Computed values

Pca2_1 ZrO2 (111) slab in vacuum (10 cation layers), polar axis along c, 4 H2O adsorbed on each surface and 1 H⁺ transferred from the positive to the negative surface per 46 Å² cell; PBEsol on r2SCAN+rVV10 geometries (remark: not checked against measurements; the bare film is only metastable); energy change per cell on H2O uptake, relative to the bare film (negative if favourable): -10.492 eV
substrate-free Hf0.5Zr0.5O2 film 5 cation layers thick, cut parallel to the (111) plane of the non-polar Pbcn crystal, indexed with a = 4.9 Å, b = 5.7 Å, c = 5.2 Å, Hf and Zr on alternating planes, each surface with 2 × (2 F in place of one O) per 48 Å²; PBEsol on r2SCAN+rVV10 geometries (remark: not checked against measurements; the bare film is only metastable); substitution energy per O replaced with 2 F, relative to the clean slab, with HF as reactant and H2O as by-product (negative if exothermic): -2.291 eV
T-phase (P42/nmc) HfO2 (101) film with 5 layers of metal ions and vacuum on both sides, indexed with a = 3.6 Å, b = 3.6 Å, c = 5.2 Å, 4 × (O → 2 F) per 45 Å² surface cell on each side; one-shot HSE06 on r2SCAN+rVV10 orbitals and geometries (remark: not checked against measurements; the bare film is only metastable; it may have no barrier to the lower form; only metastable); substitution energy per O replaced with 2 F, relative to the clean slab, with HF as reactant and H2O as by-product (negative if exothermic): -1.440 eV; ionisation potential shift relative to the clean slab (measured from the bulk valence band maximum, averaged over the two faces): 0.61 eV